Computed values

HgZnSnGeP4 (space group I-4) by r²SCAN+rVV10 => shear modulus 42 GPa, Young's modulus 108 GPa
Sc2Ta2AlC2Cl (space group P63/mmc) by r²SCAN => shear modulus 96 GPa, Young's modulus 236 GPa
CdTe (space group Pm-3n) by r²SCAN+rVV10 => shear modulus 7 GPa, Young's modulus 20 GPa [expt.: CdTe (F-43m): shear modulus 14.2 GPa; CdTe (zincblende, F-43m): Young's modulus 37 GPa]
rhombohedral TaTi2Ge2C2 (space group R-3m, #166) by r²SCAN => shear modulus 102 GPa, Young's modulus 256 GPa
hexagonal La3NTe (space group P63/mmc, #194) by r²SCAN+rVV10 => shear modulus 27 GPa, Young's modulus 72 GPa
CsB4O6 (space group P21/c) by r²SCAN => shear modulus 14 GPa, Young's modulus 37 GPa
orthorhombic niobium chloride Nb3Cl7 (space group Cmce, #64) by r²SCAN+rVV10 => shear modulus 23 GPa, Young's modulus 55 GPa
Ti4BN2 (space group Cmcm) by r²SCAN+rVV10 => shear modulus 150 GPa, Young's modulus 370 GPa
monoclinic TiLiO2F (space group C2/m, #12) by r²SCAN+rVV10 => shear modulus 36 GPa, Young's modulus 96 GPa
tetragonal barium iridium oxide Ba2IrO4 (space group I4/mmm, #139) by r²SCAN => shear modulus 55 GPa, Young's modulus 144 GPa
orthorhombic scandium nickel phosphide ScNi2P2 (space group Pnma, #62) by r²SCAN => shear modulus 52 GPa, Young's modulus 139 GPa
LiLa2AgTe4 (space group P-4) by r²SCAN+rVV10 => shear modulus 15 GPa, Young's modulus 41 GPa
SbO(PO4) (space group C2/c) by r²SCAN => shear modulus 52 GPa, Young's modulus 133 GPa
orthorhombic beryllium aluminum tin arsenide BeAl2SnAs4 (space group Pmn21, #31) by r²SCAN+rVV10 => shear modulus 45 GPa, Young's modulus 111 GPa
hexagonal Ba-Pd compound Ba3Pd2 (space group P63/mmc, #194) by GGA-PBEsol => shear modulus 10 GPa, Young's modulus 27 GPa
orthorhombic Sn22FeSbO48 (space group Cmm2, #35) by r²SCAN => shear modulus 98 GPa, Young's modulus 254 GPa
Ga13BiAs12 (space group R3) by r²SCAN => shear modulus 45 GPa, Young's modulus 112 GPa
Cr2Si9C9P4 (space group R3m) by r²SCAN => shear modulus 165 GPa, Young's modulus 390 GPa
monoclinic SbAs3O6 (space group P21, #4) by r²SCAN+rVV10 => shear modulus 17 GPa, Young's modulus 41 GPa
monoclinic lanthanum nickel osmium oxide La2NiOsO6 (space group P21/c, #14) by r²SCAN => shear modulus 57 GPa, Young's modulus 154 GPa
tetragonal thallium selenide TlSe2 (space group I4/mcm, #140) by r²SCAN+rVV10 => shear modulus 8 GPa, Young's modulus 22 GPa
monoclinic zirconium tantalum oxide ZrTa2O7 (space group Cm, #8) by r²SCAN => shear modulus 64 GPa, Young's modulus 173 GPa
monoclinic ordered IrSn2Ge0.5Si0.5 (space group P21, #4) by LDA => shear modulus 45 GPa, Young's modulus 118 GPa
orthorhombic calcium neodymium aluminum oxide CaNdAlO4 (space group Pnma, #62) by r²SCAN => shear modulus 56 GPa, Young's modulus 146 GPa